Relaxed structures from a DFT study of GaEt3 adsorbed on bare MgO(100)

They can include metastable forms and reference structures, such as a clean host or a free molecule. Learned potentials proposed many of the starting structures, and made any amorphous part.

A slab (C6GaH15Mg48O48), relaxed in r2SCAN+rVV10 with the first 32 atoms held:
118
Lattice="11.8655 0 0 0 11.8655 0 0 0 25" pbc="T T F"
O 1.464 1.476 5
O 4.431 1.476 5
O 7.397 1.476 5
O 10.364 1.476 5
Mg 2.948 2.96 5.04
Mg 5.915 2.96 5.04
Mg 8.881 2.96 5.04
Mg 11.847 2.96 5.04
O 1.464 4.442 5
O 4.431 4.442 5
O 7.397 4.442 5
O 10.364 4.442 5
Mg 2.948 5.926 5.04
Mg 5.915 5.926 5.04
Mg 8.881 5.926 5.04
Mg 11.847 5.926 5.04
O 1.464 7.408 5
O 4.431 7.408 5
O 7.397 7.408 5
O 10.364 7.408 5
Mg 2.948 8.892 5.04
Mg 5.915 8.892 5.04
Mg 8.881 8.892 5.04
Mg 11.847 8.892 5.04
O 1.464 10.375 5
O 4.431 10.375 5
O 7.397 10.375 5
O 10.364 10.375 5
Mg 2.948 11.859 5.04
Mg 5.915 11.859 5.04
Mg 8.881 11.859 5.04
Mg 11.847 11.859 5.04
O 2.935 0.006 7.133
O 11.86 0.005 7.143
Mg 1.459 1.48 7.103
Mg 4.432 1.477 7.121
Mg 7.398 1.475 7.115
Mg 10.366 1.475 7.132
O 2.936 2.947 7.137
O 11.857 2.948 7.142
O 5.914 2.962 7.115
O 8.88 2.959 7.115
Mg 1.464 4.441 7.13
Mg 4.433 4.444 7.119
Mg 7.397 4.445 7.117
Mg 10.361 4.446 7.118
O 2.951 5.925 7.117
O 5.914 5.926 7.118
O 8.877 5.929 7.114
O 11.847 5.926 7.117
Mg 1.465 7.408 7.117
Mg 4.433 7.408 7.118
Mg 7.397 7.409 7.118
Mg 10.363 7.409 7.119
O 2.951 8.892 7.115
O 5.915 8.891 7.118
O 8.88 8.892 7.117
O 11.846 8.893 7.117
Mg 1.463 10.374 7.124
Mg 4.435 10.371 7.117
Mg 7.399 10.373 7.118
Mg 10.363 10.374 7.122
O 5.914 11.855 7.114
O 8.881 11.856 7.117
O 4.434 1.472 9.204
O 7.395 1.476 9.232
O 10.357 1.471 9.226
Mg 2.99 2.989 9.233
Mg 5.921 2.957 9.195
Mg 8.87 2.959 9.193
O 1.473 4.443 9.219
O 4.441 4.448 9.236
O 7.396 4.442 9.234
O 10.346 4.461 9.212
Mg 2.949 5.931 9.197
Mg 5.917 5.927 9.201
Mg 8.878 5.929 9.196
Mg 11.845 5.935 9.202
O 1.466 7.409 9.235
O 4.432 7.409 9.236
O 7.397 7.409 9.237
O 10.364 7.411 9.235
Mg 2.948 8.885 9.196
Mg 5.917 8.89 9.201
Mg 8.88 8.89 9.201
Mg 11.849 8.886 9.201
O 1.474 10.372 9.21
O 4.438 10.37 9.235
O 7.397 10.376 9.236
O 10.356 10.364 9.234
Mg 2.983 11.823 9.206
Mg 5.922 11.86 9.196
Mg 8.875 11.859 9.199
Mg 11.803 3.006 9.252
Mg 11.814 11.817 9.25
O 1.466 1.483 9.426
H 10.95 3.262 11.242
Ga 1.274 1.633 11.467
H 11.607 11.308 11.549
H 4.199 0.297 11.57
H 3.655 2.822 11.567
H 1.074 4.887 11.643
H 1.42 10.928 11.839
C 11.78 3.063 11.93
C 0.651 11.678 12.048
C 3.095 2.093 12.172
C 0.484 4.396 12.422
C 3.982 0.883 12.47
H 11.565 5.09 12.741
H 11.268 2.563 12.762
H 4.95 1.162 12.9
H 2.899 2.632 13.107
H 3.499 0.203 13.177
H 1.15 4.254 13.276
C 0.366 11.727 13.555
H 11.391 0.52 13.784
H 0.126 10.742 13.967
H 1.227 0.241 14.114

A slab (C6GaH15Mg48O48), relaxed in r2SCAN+rVV10 with the first 32 atoms held:
118
Lattice="11.8655 0 0 0 11.8655 0 0 0 25" pbc="T T F"
O 1.464 1.476 5
O 4.431 1.476 5
O 7.397 1.476 5
O 10.364 1.476 5
Mg 2.948 2.96 5.04
Mg 5.915 2.96 5.04
Mg 8.881 2.96 5.04
Mg 11.847 2.96 5.04
O 1.464 4.442 5
O 4.431 4.442 5
O 7.397 4.442 5
O 10.364 4.442 5
Mg 2.948 5.926 5.04
Mg 5.915 5.926 5.04
Mg 8.881 5.926 5.04
Mg 11.847 5.926 5.04
O 1.464 7.408 5
O 4.431 7.408 5
O 7.397 7.408 5
O 10.364 7.408 5
Mg 2.948 8.892 5.04
Mg 5.915 8.892 5.04
Mg 8.881 8.892 5.04
Mg 11.847 8.892 5.04
O 1.464 10.375 5
O 4.431 10.375 5
O 7.397 10.375 5
O 10.364 10.375 5
Mg 2.948 11.859 5.04
Mg 5.915 11.859 5.04
Mg 8.881 11.859 5.04
Mg 11.847 11.859 5.04
Mg 1.464 1.478 7.118
Mg 4.428 1.479 7.118
Mg 7.396 1.475 7.126
Mg 10.366 1.478 7.12
O 2.945 2.962 7.114
O 5.914 2.96 7.115
O 8.885 2.958 7.115
O 11.847 2.959 7.119
Mg 1.465 4.443 7.117
Mg 4.429 4.443 7.117
Mg 7.399 4.442 7.115
Mg 10.367 4.442 7.118
O 2.946 5.924 7.116
O 5.915 5.926 7.115
O 8.884 5.926 7.114
O 11.848 5.924 7.117
Mg 1.466 7.407 7.119
Mg 4.43 7.408 7.122
Mg 7.397 7.409 7.127
Mg 10.368 7.405 7.118
O 2.949 8.891 7.118
O 5.928 8.904 7.144
O 8.867 8.906 7.137
O 11.846 8.89 7.115
Mg 1.466 10.374 7.116
Mg 4.433 10.376 7.133
Mg 7.389 10.377 7.101
Mg 10.366 10.375 7.123
O 5.926 11.847 7.141
O 8.868 11.843 7.138
O 2.947 11.86 7.115
O 11.845 11.86 7.116
Mg 8.917 0.021 9.225
O 1.462 1.476 9.235
O 4.414 1.496 9.215
O 7.406 1.478 9.209
O 10.37 1.48 9.24
Mg 2.945 2.964 9.196
Mg 5.914 2.969 9.197
Mg 8.882 2.965 9.195
Mg 11.85 2.96 9.202
O 1.465 4.443 9.237
O 4.432 4.444 9.233
O 7.399 4.441 9.232
O 10.364 4.441 9.235
Mg 2.948 5.925 9.2
Mg 5.915 5.916 9.193
Mg 8.883 5.918 9.197
Mg 11.851 5.923 9.2
O 1.464 7.409 9.236
O 4.423 7.395 9.224
O 7.411 7.402 9.217
O 10.373 7.401 9.229
Mg 2.943 8.89 9.205
Mg 8.915 8.859 9.216
Mg 11.855 8.893 9.199
O 1.463 10.375 9.235
O 4.426 10.379 9.224
O 10.365 10.373 9.213
Mg 2.939 11.859 9.194
Mg 11.854 11.857 9.198
Mg 5.874 0.043 9.254
Mg 5.876 8.852 9.258
O 7.392 10.378 9.446
H 5.21 0.565 11.298
H 6.147 7.943 11.284
H 9.876 8.707 11.487
Ga 7.106 10.454 11.492
H 7.413 1.859 11.636
H 4.056 9.548 11.652
H 9.596 11.256 11.717
C 6.012 0.224 11.967
C 6.076 8.782 11.987
C 8.95 10.554 12.26
C 6.814 1.437 12.447
C 4.62 8.999 12.413
C 9.674 9.219 12.435
H 4.099 8.056 12.606
H 6.17 2.235 12.835
H 6.647 8.403 12.845
H 5.444 11.682 12.814
H 10.647 9.329 12.928
H 9.086 8.523 13.038
H 7.504 1.168 13.249
H 8.813 11.013 13.247
H 4.558 9.594 13.326

A slab (C6GaH15Mg48O48), relaxed in r2SCAN+rVV10 with the first 32 atoms held:
118
Lattice="11.8655 0 0 0 11.8655 0 0 0 25" pbc="T T F"
O 1.464 1.476 5
O 4.431 1.476 5
O 7.397 1.476 5
O 10.364 1.476 5
Mg 2.948 2.96 5.04
Mg 5.915 2.96 5.04
Mg 8.881 2.96 5.04
Mg 11.847 2.96 5.04
O 1.464 4.442 5
O 4.431 4.442 5
O 7.397 4.442 5
O 10.364 4.442 5
Mg 2.948 5.926 5.04
Mg 5.915 5.926 5.04
Mg 8.881 5.926 5.04
Mg 11.847 5.926 5.04
O 1.464 7.408 5
O 4.431 7.408 5
O 7.397 7.408 5
O 10.364 7.408 5
Mg 2.948 8.892 5.04
Mg 5.915 8.892 5.04
Mg 8.881 8.892 5.04
Mg 11.847 8.892 5.04
O 1.464 10.375 5
O 4.431 10.375 5
O 7.397 10.375 5
O 10.364 10.375 5
Mg 2.948 11.859 5.04
Mg 5.915 11.859 5.04
Mg 8.881 11.859 5.04
Mg 11.847 11.859 5.04
O 2.935 0.006 7.134
O 11.859 0.005 7.143
Mg 1.458 1.48 7.102
Mg 4.433 1.477 7.122
Mg 7.398 1.476 7.115
Mg 10.366 1.476 7.133
O 2.936 2.946 7.137
O 11.857 2.948 7.143
O 5.914 2.962 7.115
O 8.88 2.959 7.115
Mg 1.464 4.441 7.129
Mg 4.433 4.444 7.119
Mg 7.397 4.445 7.117
Mg 10.361 4.446 7.119
O 2.951 5.925 7.116
O 5.914 5.926 7.118
O 8.877 5.929 7.114
O 11.847 5.926 7.117
Mg 1.465 7.408 7.116
Mg 4.433 7.408 7.118
Mg 7.397 7.409 7.118
Mg 10.363 7.409 7.119
O 2.951 8.892 7.115
O 5.915 8.891 7.118
O 8.879 8.891 7.117
O 11.846 8.893 7.117
Mg 1.463 10.375 7.125
Mg 4.435 10.371 7.117
Mg 7.399 10.373 7.118
Mg 10.363 10.374 7.122
O 5.914 11.855 7.114
O 8.881 11.857 7.117
O 4.433 1.472 9.206
O 7.395 1.476 9.233
O 10.357 1.472 9.227
Mg 2.989 2.989 9.23
Mg 5.921 2.957 9.196
Mg 8.871 2.959 9.194
O 1.474 4.443 9.217
O 4.44 4.448 9.237
O 7.396 4.442 9.235
O 10.346 4.462 9.213
Mg 2.949 5.931 9.197
Mg 5.917 5.927 9.201
Mg 8.878 5.929 9.196
Mg 11.846 5.935 9.201
O 1.466 7.408 9.235
O 4.431 7.409 9.236
O 7.397 7.409 9.237
O 10.364 7.411 9.235
Mg 2.948 8.885 9.196
Mg 5.917 8.89 9.201
Mg 8.88 8.89 9.2
Mg 11.849 8.886 9.201
O 1.475 10.372 9.211
O 4.438 10.369 9.234
O 7.397 10.376 9.236
O 10.354 10.364 9.231
Mg 2.983 11.823 9.207
Mg 5.922 11.86 9.197
Mg 8.875 11.859 9.199
Mg 11.804 3.007 9.253
Mg 11.813 11.817 9.254
O 1.466 1.482 9.429
H 10.995 3.335 11.252
Ga 1.25 1.608 11.47
H 11.494 11.337 11.505
H 4.129 0.161 11.55
H 3.66 2.701 11.61
H 1.18 4.87 11.651
H 1.289 10.897 11.824
C 11.818 3.092 11.937
C 0.542 11.672 12.02
C 3.079 1.977 12.2
C 0.585 4.394 12.435
C 3.926 0.732 12.464
H 11.285 2.612 12.768
H 11.701 5.117 12.776
H 4.902 0.972 12.901
H 3.422 0.048 13.151
H 2.901 2.495 13.15
H 1.259 4.214 13.276
C 0.228 11.724 13.522
H 11.274 0.547 13.738
H 11.806 10.746 13.921
H 1.091 0.2 14.101

A slab (C6GaH15Mg48O48), relaxed in r2SCAN+rVV10 with the first 32 atoms held:
118
Lattice="11.8655 0 0 0 11.8655 0 0 0 25" pbc="T T F"
O 1.464 1.476 5
O 4.431 1.476 5
O 7.397 1.476 5
O 10.364 1.476 5
Mg 2.948 2.96 5.04
Mg 5.915 2.96 5.04
Mg 8.881 2.96 5.04
Mg 11.847 2.96 5.04
O 1.464 4.442 5
O 4.431 4.442 5
O 7.397 4.442 5
O 10.364 4.442 5
Mg 2.948 5.926 5.04
Mg 5.915 5.926 5.04
Mg 8.881 5.926 5.04
Mg 11.847 5.926 5.04
O 1.464 7.408 5
O 4.431 7.408 5
O 7.397 7.408 5
O 10.364 7.408 5
Mg 2.948 8.892 5.04
Mg 5.915 8.892 5.04
Mg 8.881 8.892 5.04
Mg 11.847 8.892 5.04
O 1.464 10.375 5
O 4.431 10.375 5
O 7.397 10.375 5
O 10.364 10.375 5
Mg 2.948 11.859 5.04
Mg 5.915 11.859 5.04
Mg 8.881 11.859 5.04
Mg 11.847 11.859 5.04
Mg 1.462 1.478 7.119
Mg 4.432 1.475 7.126
Mg 7.4 1.479 7.118
Mg 10.364 1.478 7.118
O 2.944 2.958 7.115
O 5.915 2.96 7.115
O 8.884 2.962 7.114
O 11.847 2.959 7.119
Mg 1.462 4.442 7.118
Mg 4.43 4.442 7.114
Mg 7.399 4.443 7.117
Mg 10.364 4.443 7.118
O 2.944 5.926 7.114
O 5.914 5.926 7.115
O 8.882 5.925 7.116
O 11.845 5.924 7.117
Mg 1.461 7.405 7.118
Mg 4.432 7.409 7.127
Mg 7.399 7.408 7.122
Mg 10.362 7.407 7.119
O 2.962 8.906 7.137
O 5.901 8.904 7.144
O 8.88 8.891 7.118
O 11.848 8.89 7.116
Mg 1.463 10.375 7.123
Mg 4.439 10.377 7.1
Mg 7.395 10.376 7.133
Mg 10.363 10.374 7.116
O 2.96 11.843 7.138
O 5.903 11.848 7.141
O 8.882 11.86 7.115
O 11.848 11.86 7.116
Mg 2.912 0.022 9.225
O 1.458 1.48 9.24
O 4.423 1.478 9.209
O 7.415 1.496 9.215
O 10.366 1.476 9.235
Mg 2.947 2.965 9.195
Mg 5.914 2.969 9.197
Mg 8.884 2.964 9.196
Mg 11.845 2.96 9.202
O 1.464 4.441 9.235
O 4.43 4.441 9.232
O 7.397 4.444 9.234
O 10.364 4.443 9.237
Mg 2.946 5.918 9.197
Mg 5.913 5.916 9.193
Mg 8.881 5.925 9.2
Mg 11.843 5.923 9.2
O 1.455 7.401 9.229
O 4.418 7.403 9.217
O 7.406 7.395 9.224
O 10.364 7.409 9.236
Mg 2.913 8.86 9.216
Mg 8.886 8.89 9.206
Mg 11.839 8.893 9.199
O 1.464 10.373 9.213
O 7.402 10.379 9.224
O 10.365 10.375 9.235
Mg 8.89 11.859 9.194
Mg 11.841 11.857 9.198
Mg 5.955 0.043 9.254
Mg 5.953 8.852 9.258
O 4.437 10.379 9.446
H 6.623 0.564 11.297
H 5.683 7.943 11.282
H 1.951 8.714 11.489
Ga 4.725 10.456 11.492
H 4.425 1.863 11.635
H 7.773 9.549 11.651
H 2.237 11.263 11.718
C 5.821 0.225 11.966
C 5.753 8.782 11.986
C 2.882 10.56 12.261
C 5.022 1.439 12.446
C 7.209 8.998 12.411
C 2.155 9.226 12.437
H 7.731 8.055 12.602
H 5.668 2.235 12.836
H 5.183 8.403 12.843
H 6.389 11.682 12.813
H 1.184 9.338 12.93
H 2.744 8.529 13.04
H 4.33 1.171 13.247
H 3.021 11.019 13.247
H 7.271 9.591 13.326
